Task: estimate the DFT-PBE result for Nb<sub>2</sub>O<sub>8</sub>VW (space group C2/m) (remark: not the ground state).
Answer: cell volume per atom 11.5 Å3/atom

Task: estimate the DFT (r2SCAN) result for Al<sub>2</sub>AsSb (space group R3m) (-1.6% isotropic strain within the (0001) plane) (remark: doubtful: it includes the strain energy of another functional's geometry).
Answer: strain energy -0.561 meV/atom